Calculated properties

| crystal | symmetry | system | functional | result |
|---|---|---|---|---|
| (110) ordered Hf₀.₅Ti₀.₅N surface | P4/mmm | 6.5 Å film | DFT (PBEsol) | calculated band gap E_g 0.0 eV |
| (010) RuNiGeSi surface | Pmn2₁ | 16.5 Å film | DFT-LDA | WF 4.6 eV |